Simulation summary

DFT (r2SCAN) run on Ir2CoNi (I4/mmm), Pt substituting for Ni, 1 in 8 finished: near-Fermi-level density of states (DOS, window half-width ≈ 0.4 eV) = 0.991 states/eV per atom, spin polarization near E_F = 8.08 %, total magnetization of the cell = 32.38 Bohr magnetons, highest spin moment of any atom = 2.196 Bohr magnetons